## ZnI + H → Zn + HI (all species adsorbed on Cu(111))
harmonic transition-state theory on rev-vdW-DF2 results
remark: this method missed its lab check on barriers; a lower minimum lies just before the saddle; only an estimate, as no saddle converged
common logarithm of the rate constant of the forward reaction in s⁻¹ per site, at 200 °C and unit coverages: -1.0
common logarithm of the rate constant of the forward reaction in s⁻¹ per site, at 300 °C and unit coverages: 1.8
common logarithm of the rate constant of the forward reaction in s⁻¹ per site, at 400 °C and unit coverages: 3.7

## elementary step HCN* + * → CH* + N* on Ru(0001)
harmonic transition-state theory on rev-vdW-DF2 results
remark: this method missed its lab check on barriers
base-10 logarithm of the forward reaction rate constant in s⁻¹ at 200 °C: 6.6
base-10 logarithm of the forward reaction rate constant in s⁻¹ at 300 °C: 7.7
base-10 logarithm of the forward reaction rate constant in s⁻¹ at 400 °C: 8.5
log10 of the reverse rate coefficient in s⁻¹ per surface site at 300 °C, for unit coverages of the reacting species: -1.9
log10 of the reaction probability per gas-surface collision at 300 °C: 0.0

## elementary step CCCHO* + * → CCCO* + H* on Rh(211)
harmonic transition-state theory on optB88-vdW//rev-vdW-DF2 results
remark: the same calculation in rev-vdW-DF2 missed its lab check on barriers
base-10 logarithm of the forward reaction rate constant in s⁻¹ at 200 °C: 9.2
base-10 logarithm of the forward reaction rate constant in s⁻¹ at 300 °C: 9.9
base-10 logarithm of the forward reaction rate constant in s⁻¹ at 400 °C: 10.4
log10 of the reverse rate coefficient in s⁻¹ per surface site at 300 °C, for unit coverages of the reacting species: 5.1

## reaction Mo((CH3)3CN)2(N(CH3)2)(NH)* + H* → Mo((CH3)3CN)2(NH)* + HN(CH3)2* on Mo/N-terminated β-Mo2N(001)
harmonic transition-state theory on r2SCAN+rVV10//rev-vdW-DF2 results
remark: the same calculation in rev-vdW-DF2 missed its lab check on barriers; the program warned about an electronic state; the saddle is only one stage's, and another may be higher; DFT didn't follow the whole path
common logarithm of the rate constant of the forward reaction in s⁻¹ per site, at 200 °C and unit coverages: -5.9
common logarithm of the rate constant of the forward reaction in s⁻¹ per site, at 300 °C and unit coverages: -2.7
common logarithm of the rate constant of the forward reaction in s⁻¹ per site, at 400 °C and unit coverages: -0.4
log10 of the reverse rate coefficient in s⁻¹ per surface site at 300 °C, for unit coverages of the reacting species: 1.5